Simulation summary

Compound & Space group & System & Method & Remark & Work function [eV] \\
\hline
L12 titanium trialuminide(111) slab & - & 4.6 Å thin film & MS-PBEl & - & 4.2 \\
LaZnRhGe$_{2}$(100) slab & I$\bar{4}$m2 & 8.3 Å thin film & BEEF-vdW & - & 3.8 \\
Ti$_{4}$AuZnC$_{2}$(11$\bar{2}$0) slab & P$\bar{6}$m2 & 7.6 Å thin film & r2SCAN & - & 3.4 \\
LaYRuPd(110) slab & F$\bar{4}$3m & 4.9 Å thin film & r2SCAN+SOC & - & 3.0 \\
beta-plutonium(III) oxide(0001) slab & - & 11.7 Å thin film & LDA+U & doubtful & 4.4 \\
Au$_{3}$AgCu$_{2}$(101) slab & P4/mmm & 10.9 Å thin film & HSE06 & - & 4.6 \\
WNiSi & Pnma & (001) surface, 3.5 Å film & HSE06 & - & 4.3 \\
CoPd4Ni3 & P3m1 & (11-20) surface, 5.3 Å film & r2SCAN & - & 4.7 \\
CaPt$_{2}$(10$\bar{1}$0) slab & P6$_{3}$/mmc & 4.6 Å thin film & r2SCAN & - & 3.3 \\
Zr$_{3}$Ti$_{2}$Zn(110) slab & P4/mmm & 4.3 Å thin film & HSE06 & - & 3.8 \\
ZrPt$_{6}$Zn$_{5}$(010) slab & Cmmm & 6.0 Å thin film & r2SCAN+SOC & - & 4.7 \\
YZnSn$_{2}$ & - & (100) film, around 9 angstroms thick, outermost tin swapped out for germanium & HSE06 & - & 3.9 \\